Calculated properties

rev-vdW-DF2 predicts that SiH₃SiH₂SiH₂ adsorbed on the Si-terminated TaSi₂(101̄2) surface (remark: this method missed its lab check; some starts fell apart, so it may be short-lived) has a formation energy (against SiH4(g) and H2(g)) of -1.63 eV. r²SCAN-D4/SMD//B3LYP-D4 with no outer waters predicts that the aqueous conversion of [MoOCl2(H2O)3] (distorted octahedral, singlet) to [MoCl2(OH)2(H2O)2] (octahedral, triplet) (water gained or lost referenced to the liquid) (remark: not checked against measurements) has a standard Gibbs energy change at 25 °C of -32.8 kJ/mol. rev-vdW-DF2 gives Ru(CH3C(O)CC(CH3)O)(acac)2 adsorbed on Al-terminated RuAl(100) (acac: acetylacetonate) (remark: close to its periodic image, so may depend on the cell's size) a net Bader charge on the adsorbate of -4.83 e, a work function change on adsorption (one adsorbate per 1.61 nm²) of -0.04 eV and a highest harmonic wavenumber of the adsorbate of 3077 cm-1. DFT (PBEsol) gives the band of the Si-O stretch of OH bonded to Si (mixed with the motion of the slab's own bonds; bend of OH bonded to Si; one mode per cell) at the reacting site before the step O-HfCl3* + H2S → O-HfCl2(SH)* + HCl (earlier: HfCl4 binds at O-H and loses Cl as HCl) on α-cristobalite SiO₂(101) slab bearing 4.9 single silanols (≡Si-OH) per square nanometer of surface (simulation cell of 1.6 nm²) (remark: not checked against measurements; rough, from few k-points) an infrared intensity (per cell, summed over both in-plane directions) of 37 km/mol. HSE06 hybrid DFT predicts that P on Si's site in HfSiO4 [I41/amd] (net spin 0 μB at charge +1 and 1 μB at charge 0) (remark: one charge is never the lowest (negative U); from an extrapolated curve; such values missed their lab check) has a relaxation energy (charge 0, from the geometry of charge +1) of 2.99 eV and a Huang Rhys factor (charge 0, from the geometry of charge +1) of 63. HSE06 on r²SCAN geometries predicts that an In atom (with a share of the trapped electrons; neighbours O at 2.06, 2.13, 2.23 and 2.27 Å; nearest metal In at 2.71 Å; 2.03 Å from the defect) at an O vacancy holding one H (charge -1; as H on metal; the missing O was bonded to 2 In and 1 Ga; nearest metals In at 2.0 Å, In at 2.0 Å, In at 3.4 Å, In at 3.4 Å and In at 3.5 Å) in amorphous In-Ga oxide (In:Ga = 3:1) (remark: such values missed their lab check, which had only other elements; a learned potential made the glass; metals trap two of the electrons, and in HSE06 such forms are almost never as stable as charge +1) has a quadrupole coupling C_Q of ¹¹⁵In of 342 MHz and a field-gradient asymmetry η of 0.83. r²SCAN-D4//ωB97X-D3(BJ) gives neutral loss of H₂O on electron ionization of gaseous InCl₂(OH₂) (products: InCl₂⁺ + H₂O + 2 e⁻) (remark: not checked against measurements) a thermochemical threshold energy at 0 K of 8.90 eV. PBEsol ΔSCF on r²SCAN+rVV10 geometries predicts that a C atom (in C2H6AlO3; bonded to 3 H and O) of the adsorbed product of the step O-AlMe2* + O3 → O-AlMe(OOOMe)* (earlier: AlMe3 monomer binds at O-H and loses Me as CH4) on hydroxylated α-Al₂O₃(0001) slab carrying 15.3 bridging OH groups per square nanometer of surface (0.73 nm⁻² coverage) (remark: its lab check passed, but had no case like this; the product may have lower forms) has a core-level C 1s binding energy (from the vacuum level of the adsorbate-free surface, calibrated to one measured line) of 290.66 eV.